First-principles data

Compound & Symmetry & System & Method & Result \\
\hline
MgO & - & uniaxial ε_[111] = -2.4%, ε_⊥ = 0 & r2SCAN meta-GGA & strain energy per atom 7.005 meV/atom; uniaxial stress σ (positive in tension) -9.474 GPa \\
TiSiO4 & P2, no. 3 & -2.4% [010] uniaxial strain & SevenNet-0 (machine-learned potential) & strain energy per atom 2.115 meV/atom; uniaxial stress σ (positive in tension) -1.628 GPa \\
anatase TiO2 & I41/amd, no. 141 & (110) biaxial strain, ε = -3% & DFT (PBEsol) & strain energy per atom 14.60 meV/atom; half-trace of the in-plane stress tensor (compression negative) -6.736 GPa \\
BiVN2F2 & Cmmm, no. 65 & [001]–[100] shear strain: +6.75% & MACE-MPA-0 (machine-learned potential) & strain energy per atom 13.68 meV/atom; shear stress τ 4.543 GPa \\
Mo2S2SeTe & P3m1, no. 156 & (0001) biaxial strain, ε = +3% & DFT-LDA & strain energy per atom 25.59 meV/atom; half-trace of the in-plane stress tensor (compression negative) 6.798 GPa \\
YMn3Nb3Ge6 & P6mm, no. 183 & (0001) biaxial strain, ε = -1.6% & MACE-MPA-0 (machine-learned potential) & strain energy per atom 7.094 meV/atom; half-trace of the in-plane stress tensor (compression negative) -4.269 GPa \\
GeSiO4 & Cmmm & +2.4% uniaxial strain along [001], other dimensions held & rigid-ion Morse (force field) & strain energy per atom 8.578 meV/atom; uniaxial stress σ (positive in tension) 12.46 GPa \\
WS2 & P63/mmc, no. 194 & (0001) biaxial strain, ε = +3% & PBE+D3(BJ) & strain energy per atom 27.49 meV/atom; half-trace of the in-plane stress tensor (compression negative) 8.153 GPa \\
GaAl2N3 & Cm, no. 8 & +1% [100] uniaxial strain & PET-MAD-S 1.6 (machine-learned potential) & strain energy per atom 1.075 meV/atom; uniaxial stress σ (positive in tension) 3.067 GPa \\
alpha-LiAlO2 & - & (0001) biaxial strain, ε = +0.75% & rigid-ion Morse (force field) & strain energy per atom 1.433 meV/atom; half-trace of the in-plane stress tensor (compression negative) 3.803 GPa \\
GaAlNP & Pmm2, no. 25 & (001) biaxial strain, ε = +2% & r²SCAN+D3(BJ) & strain energy per atom 6.979 meV/atom; half-trace of the in-plane stress tensor (compression negative) 3.718 GPa \\
Fe3CoPdNi7 & Pmm2, no. 25 & (001) biaxial strain, ε = +0.75% & EAM (force field) & strain energy per atom 0.512 meV/atom; half-trace of the in-plane stress tensor (compression negative) 0.927 GPa \\
CoIrCl6 & - & atomically thin sheet, under an in-plane biaxial strain of +2.25% & PET-OMAD-S (machine-learned potential) & strain energy per atom 7.193 meV/atom; average in-plane stress σ_2D (+ tensile, − compressive) 1.325 N/m \\
Cd2AsCl & R3m, no. 160 & +2.4% biaxial strain parallel to (0001), zero out-of-plane strain & DFT (PBEsol) & strain energy per atom 9.575 meV/atom; half-trace of the in-plane stress tensor (compression negative) 2.266 GPa \\
Si-XII & - & +1% biaxial strain parallel to (0001), zero out-of-plane strain & SCC-DFTB (tight binding) & strain energy per atom 2.810 meV/atom; half-trace of the in-plane stress tensor (compression negative) 2.430 GPa \\
La2PbS4 & I-42d, no. 122 & (110) biaxial strain, ε = -0.8% & DFT (PBEsol) & strain energy per atom 1.128 meV/atom; half-trace of the in-plane stress tensor (compression negative) -0.937 GPa \\
CdSnO3 & R32, no. 155 & (11-20) biaxial strain, ε = -1.6% & DFT (PBEsol) & strain energy per atom 4.430 meV/atom; half-trace of the in-plane stress tensor (compression negative) -3.268 GPa \\
InGa3Al2N6 & P3m1, no. 156 & (0001) biaxial strain, ε = -0.75% & PET-OMAD-S+D3(BJ) (machine-learned potential) & strain energy per atom 1.591 meV/atom; half-trace of the in-plane stress tensor (compression negative) -2.996 GPa \\
ordered Si0.5Ge0.5 & P63mc, no. 186 & (0001) biaxial strain, ε = -1.5% & Tersoff (force field) & strain energy per atom 6.275 meV/atom; half-trace of the in-plane stress tensor (compression negative) -3.174 GPa \\
ordered Si0.5Ge0.25Sn0.25 & Cm, no. 8 & uniaxial ε_[100] = -3.6%, ε_⊥ = 0 & GFN1-xTB (tight binding) & strain energy per atom 3.866 meV/atom; uniaxial stress σ (positive in tension) -2.135 GPa \\
Al7PAs6 & Imm2, no. 44 & +1% biaxial strain parallel to (001), zero out-of-plane strain & PET-OMat-S (machine-learned potential) & strain energy per atom 2.232 meV/atom; half-trace of the in-plane stress tensor (compression negative) 1.508 GPa \\
WCu & P4/mmm, no. 123 & -3% biaxial strain parallel to (001), zero out-of-plane strain & PET-OMAD-S (machine-learned potential) & strain energy per atom 44.33 meV/atom; half-trace of the in-plane stress tensor (compression negative) -18.73 GPa \\
tetragonal HfO2 & - & -1.2% [001] uniaxial strain & DFT (PBEsol) & strain energy per atom 1.790 meV/atom; uniaxial stress σ (positive in tension) -4.116 GPa \\
SnGeSi & Imm2, no. 44 & uniaxial ε_[100] = +3%, ε_⊥ = 0 & DFT (PBEsol) & strain energy per atom 7.222 meV/atom; uniaxial stress σ (positive in tension) 3.105 GPa \\